Computed values

When non-crystalline Ti-Pb-Nb-Si-O (cation ratio Ti:Pb:Nb:Si = 33:28:20:19) is calculated with r2SCAN+rVV10 (remark: a learned potential made the glass; the cells have voids; this method failed its lab check; its conductivities tend to be low), the thermal conductivity (Allen-Feldman, 100 K) is 0.321 W m-1 K-1, the thermal conductivity (Allen-Feldman, 150 K) is 0.440 W m-1 K-1, the thermal conductivity (Allen-Feldman, 200 K) is 0.526 W m-1 K-1, the thermal conductivity (Allen-Feldman, 250 K) is 0.588 W m-1 K-1, the thermal conductivity (Allen-Feldman, 400 K) is 0.695 W m-1 K-1 and the thermal conductivity (Allen-Feldman, 500 K) is 0.730 W m-1 K-1.
We ran r2SCAN+rVV10 on non-crystalline Si:H (9 at.% H, density 2.272 g/cm³) (remark: a learned potential made the glass; this method failed its lab check; its conductivities tend to be low) and found that its thermal conductivity (Allen-Feldman, 100 K) is 0.446 W m-1 K-1, its thermal conductivity (Allen-Feldman, 150 K) is 0.580 W m-1 K-1, its thermal conductivity (Allen-Feldman, 200 K) is 0.657 W m-1 K-1, its thermal conductivity (Allen-Feldman, 250 K) is 0.702 W m-1 K-1, its thermal conductivity (Allen-Feldman, 400 K) is 0.760 W m-1 K-1 and its thermal conductivity (Allen-Feldman, 500 K) is 0.776 W m-1 K-1.